DFT results

* IrRuTaSc (space group F-43m, No. 216), neutral vacancy on the Ta sublattice (V_Ta), 32-atom supercell, referenced to the pure elements: PBEsol defect formation enthalpy ΔH_f 1.21 eV
* (11-20) YLaP2 surface (space group R-3m, No. 166), thickness t = 10.2 Å: MACE-MPA-0 (machine-learned potential) surface energy 1.30 J/m^2
* Sn4Ir4Sr3 (space group I-42m, No. 121), neutral antisite Ir on the Sn sublattice (Ir_Sn), 33-atom supercell, referenced to the pure elements: r2SCAN defect formation enthalpy ΔH_f 1.36 eV
* (110) CrScO4 surface (space group I4_1/amd, No. 141), thickness t = 7.2 Å: PBEsol work function 5.18 eV